First-principles data

Mn₂AlSi₂ (space group P3̄m1, no. 164) was studied in r²SCAN+rVV10 (remark: not the ground state), where its heat of formation equals -0.2 eV per atom.

Within RPA@r²SCAN, half-Heusler TaRuSb is found to have a heat of formation of -0.4 eV per atom.

Na₄Ag₂Br₅Cl (space group Cmmm, no. 65) was studied in r²SCAN+D3(BJ)-ATM (remark: doubtful: it includes the strain energy of another functional's geometry), where its heat of formation equals -1.5 eV per atom.

CsSbI₆ (space group R3̄m, no. 166) was studied in GGA-PBEsol, where its heat of formation equals -0.7 eV per atom.

Hf4CN3 (space group Pmmm) was studied in optB88-vdW, where its heat of formation equals -1.8 eV per atom.

Within BLYP, Y₂InSe (space group R3̄m, no. 166) (remark: doubtful: it includes the strain energy of another functional's geometry) is found to have a heat of formation of -1.2 eV per atom.

Sb₂Se₂ICl (space group C2/m, no. 12) was studied in r²SCAN+rVV10, where its heat of formation equals -0.5 eV per atom.

Mg₂SnPbS₂Se₂ (space group Cm, no. 8) was studied in HSE, where its heat of formation equals -0.9 eV per atom.

Pb2ZnSn2S5 (space group R-3m) was studied in LDA (remark: doubtful: it includes the strain energy of another functional's geometry), where its heat of formation equals -0.5 eV per atom.

Within HSE, Ti5Zn (space group P4/mmm) (remark: doubtful: it includes the strain energy of another functional's geometry) is found to have a heat of formation of 0.0 eV per atom.

BeCdSn2Bi4 (space group I-4) was studied in r²SCAN, where its heat of formation equals 0.1 eV per atom.

Within SevenNet-0 (machine-learned potential), ordered Hf₀.₅Zr₁.₅Pd (space group P4mm, no. 99) is found to have a heat of formation of -0.5 eV per atom.